compound & system & method & remark & shortest distance from the molecule's I to the surface's H [Å] & net Bader charge of the adsorbed molecule [e] \\
\hline
amorphous SiO2 with 4.1 OH per nm² & SiH2I2 adsorbed, 1.45 nm² cell & r2SCAN+rVV10 & one patch of a glass that a learned potential made; the slab has a lower form & 2.62 & 0.09 \\